Calculated properties

1. amorphous oxide of In and Zn in the atomic ratio 1:1, O atom (bonded to 3 In and 1 Zn; 3.42 Å from the defect) at interstitial H (charge -1; as a hydroxyl; nearest metals Zn at 2.4 Å, Zn at 2.5 Å, In at 2.5 Å, In at 2.6 Å and In at 2.7 Å): LAK on r²SCAN geometries (remark: such values missed their lab check; a learned potential made the glass; it may ionize in a larger cell; metals trap two of the electrons, and in HSE06 such forms are almost never as stable as charge +1; includes a lasting rearrangement of the glass) quadrupole coupling C_Q of ¹⁷O 3.21 MHz
2. a-InGaZnO (In:Ga:Zn = 2:2:1), O atom (bonded to 2 In, 1 Ga and 1 Zn at 2.03 to 2.13 Å), defect-free, quenched sample 6: HSE06 on r²SCAN geometries (remark: such values missed their lab check; a learned potential made the glass; the sign means little, as η is near 1) quadrupole coupling C_Q of ¹⁷O -2.55 MHz
3. InGaZnO4 (amorphous, quench rate = 270 K/ps), O atom (bonded to 1 In and 2 Ga; 3.12 Å from the defect) at interstitial H (charge -1; as H on metal; nearest metals Ga at 1.5 Å, Zn at 2.5 Å, In at 2.6 Å, Zn at 2.9 Å and In at 3.3 Å): r²SCAN (remark: such values missed their lab check; a learned potential made the glass; usually not the lowest form at this charge) quadrupole coupling C_Q of ¹⁷O 5.44 MHz, field-gradient asymmetry η 0.83
4. amorphous oxide of In and Zn in the atomic ratio 1:3, O atom (bonded to 1 In and 4 Zn; 2.95 Å from the defect) at an O vacancy holding one H (charge +1; as H on metal; the missing O was bonded to 1 In and 3 Zn; nearest metals Zn at 2.0 Å, Zn at 2.0 Å, In at 2.4 Å, Zn at 2.4 Å and Zn at 3.2 Å): HSE06 on r²SCAN geometries (remark: such values missed their lab check; a learned potential made the glass) quadrupole coupling C_Q of ¹⁷O 1.64 MHz